| Compound | Case | Method | Remark | Result |
|---|---|---|---|---|
| H interstitial near the amorphous HfO2/amorphous Al2O3 interface | host a-HfO2, depth from interface 1: 2.7 Å, bonded neighbors: 1 O at q = +1, 2 Hf at q = -1 | HISS | one site in one model; a metastable level in HSE06; the H stays a proton, with its electrons on the stack's own atoms; the same calculation in HSE06 missed its lab check | E(0/-1) − EV, with EV of amorphous HfO2 2.71 eV |
| oxygen vacancy near the a-La2O3/a-HfO2 interface | 0.5 Å deep in the a-HfO2 layer measured from interface 1, bonded to 2 Hf and 2 La | HSE06 | one site in one model; the glass itself may hold the carrier; this method missed its lab check | E(-1/-2) − EV, with EV of amorphous HfO2 5.09 eV; depth of the (-1/-2) defect level below the conduction band edge of amorphous HfO2 0.47 eV |
| oxygen interstitial (O_i) in the vicinity of the monolayer WSe2/a-HfO2 interface | 0.2 Å into the monolayer WSe2 from interface 1, bonded to 1 Hf + 1 Se at charge 0, bonded to 3 Hf at charge -2 | HSE06+D3(BJ) | one site in one model; one charge is only metastable; the defect moves or rebonds away from this site; its depth differs with its charge; this method missed its lab check | E(-1/-2) − EV, with EV of amorphous HfO2 1.15 eV; depth of the (-1/-2) defect level below the conduction band edge of amorphous HfO2 4.41 eV |
| V_O with added N near the a-HfO2/a-SiO2 interface (model 2) | at a depth of 0.3 Å in amorphous HfO2 from interface 1 | TASK | one site in one model; a metastable level in HSE06; the glass itself may hold the carrier; the same calculation in HSE06 missed its lab check | E(+2/+1) − EV, with EV of amorphous HfO2 0.55 eV |